With rev-vdW-DF2//r²SCAN+rVV10, we obtain for the etch reaction GaF3(s) + 3 H2(g) → GaH3(g) + 3 HF(g) of bulk GaF3 (space group R-3c) (remark: only r2SCAN+rVV10 has a lab check's verdict) an energy change of the overall reaction per etched atom of 4.06 eV.